Simulation summary

WSi$_2$ (space group I4/mmm, No. 139), vacancy-mediated migration of cadmium, Si-site species + V_Si pair, chemical-potential range cut off by elemental precipitation or spontaneous vacancies, stability against other compounds not imposed by PBEsol on r²SCAN geometries (remark: the same calculation in r2SCAN missed its lab check; may not be converged with the cell's size; diffusion in real samples may be far faster) => W-rich activation energy for diffusion via equilibrium vacancies 2.47 eV, Si-rich activation energy for diffusion via equilibrium vacancies 3.14 eV
TiSi (space group Pnma, No. 62), vacancy-mediated migration of rhodium, substituting for Ti, with an Ti vacancy partner, cell setting b < c < a, rich conditions bounded by the elemental phases or by spontaneous vacancy formation, other compounds neglected by RPBE on r²SCAN geometries (remark: the same calculation in r2SCAN missed its lab check; diffusion in real samples may be far faster) => Ti-rich activation energy for diffusion via equilibrium vacancies 5.71 eV, Si-rich activation energy for diffusion via equilibrium vacancies 4.24 eV